Simulation summary

r²SCAN+rVV10 run on Hg2TcI8 (space group C2/m) finished: 5d orbital population per Hg atom (occupied states) = 10, occupied Hg 5d band center relative to the valence band maximum = -6.43 eV, 4d orbital population per Tc atom (occupied states) = 5.6, occupied Tc 4d band center relative to the valence band maximum = -2.97 eV, 5p orbital population per I atom (occupied states) = 5.3, occupied I 5p band center relative to the valence band maximum = -1.88 eV
r2SCAN run on La5NiZn2 (space group Pbam) finished: 5d orbital population per La atom (occupied states) = 2.5, centre of gravity of the occupied La 5d states with respect to the Fermi energy = -1.31 eV, 4f orbital population per La atom (occupied states) = 0.2, centre of gravity of the occupied La 4f states with respect to the Fermi energy = -1.13 eV, 3d orbital population per Ni atom (occupied states) = 8.8, centre of gravity of the occupied Ni 3d states with respect to the Fermi energy = -2.45 eV
r2SCAN run on V6MoFe5 (space group Immm) finished: 3d orbital population per V atom (occupied states) = 3.9, centre of gravity of the occupied V 3d states with respect to the Fermi energy = -2.27 eV, 4d orbital population per Mo atom (occupied states) = 5.5, centre of gravity of the occupied Mo 4d states with respect to the Fermi energy = -2.64 eV, 3d orbital population per Fe atom (occupied states) = 6.7, centre of gravity of the occupied Fe 3d states with respect to the Fermi energy = -3.05 eV
r²SCAN+rVV10 run on TlEuI3 (space group Cmcm) finished: 5p orbital population per I atom (occupied states) = 5.3, occupied I 5p band center relative to the valence band maximum = -3.67 eV
r2SCAN run on HfPdCuAl (space group P-6m2) finished: 5d orbital population per Hf atom (occupied states) = 3.0, centre of gravity of the occupied Hf 5d states with respect to the Fermi energy = -2.55 eV, 4d orbital population per Pd atom (occupied states) = 9.2, centre of gravity of the occupied Pd 4d states with respect to the Fermi energy = -4.04 eV, 3d orbital population per Cu atom (occupied states) = 9.6, centre of gravity of the occupied Cu 3d states with respect to the Fermi energy = -3.64 eV
r2SCAN run on LiAg2NpS4 (space group P2/m) finished: 4d orbital population per Ag atom (occupied states) = 9.8, centre of gravity of the occupied Ag 4d states with respect to the Fermi energy = -3.65 eV, 6d orbital population per Np atom (occupied states) = 2.5, 5f orbital population per Np atom (occupied states) = 4.0, centre of gravity of the occupied Np 5f states with respect to the Fermi energy = -1.54 eV, 3p orbital population per S atom (occupied states) = 4.7
r2SCAN run on Ca2ScInO (space group P4/mmm) finished: 3d orbital population per Sc atom (occupied states) = 1.7, centre of gravity of the occupied Sc 3d states with respect to the Fermi energy = -1.98 eV, 5s orbital population per In atom (occupied states) = 1.4, centre of gravity of the occupied In 5s states with respect to the Fermi energy = -5.54 eV, 5p orbital population per In atom (occupied states) = 3.5, centre of gravity of the occupied In 5p states with respect to the Fermi energy = -1.38 eV
r2SCAN run on La5Sn2Si (space group Pbam) finished: 5d orbital population per La atom (occupied states) = 2.1, centre of gravity of the occupied La 5d states with respect to the Fermi energy = -1.50 eV, 4f orbital population per La atom (occupied states) = 0.1, centre of gravity of the occupied La 4f states with respect to the Fermi energy = -1.15 eV, 5s orbital population per Sn atom (occupied states) = 1.4, centre of gravity of the occupied Sn 5s states with respect to the Fermi energy = -6.82 eV
r2SCAN run on Ba2BiRuO6 (space group P6_3/mmc) finished: 4d orbital population per Ru atom (occupied states) = 5.6, occupied Ru 4d band center relative to the valence band maximum = -5.36 eV, 2p orbital population per O atom (occupied states) = 5.0, occupied O 2p band center relative to the valence band maximum = -3.78 eV
r2SCAN run on Sc2WRu5Si2 (space group P4/mbm) finished: 3d orbital population per Sc atom (occupied states) = 1.7, centre of gravity of the occupied Sc 3d states with respect to the Fermi energy = -2.69 eV, 5d orbital population per W atom (occupied states) = 4.6, centre of gravity of the occupied W 5d states with respect to the Fermi energy = -3.98 eV, 4d orbital population per Ru atom (occupied states) = 7.5, centre of gravity of the occupied Ru 4d states with respect to the Fermi energy = -3.27 eV
r2SCAN run on CaLa2SiN (space group P4/mmm) finished: 5d orbital population per La atom (occupied states) = 2.0, centre of gravity of the occupied La 5d states with respect to the Fermi energy = -2.36 eV, 4f orbital population per La atom (occupied states) = 0.2, centre of gravity of the occupied La 4f states with respect to the Fermi energy = -2.30 eV, 3p orbital population per Si atom (occupied states) = 3.3, centre of gravity of the occupied Si 3p states with respect to the Fermi energy = -1.97 eV
r²SCAN+rVV10 run on CsAg2IBr2 (space group P2_1/m) finished: 5p orbital population per Cs atom (occupied states) = 6.0, occupied Cs 5p band center relative to the valence band maximum = -7.25 eV, 4d orbital population per Ag atom (occupied states) = 9.9, occupied Ag 4d band center relative to the valence band maximum = -2.81 eV, 5p orbital population per I atom (occupied states) = 5.4, occupied I 5p band center relative to the valence band maximum = -2.14 eV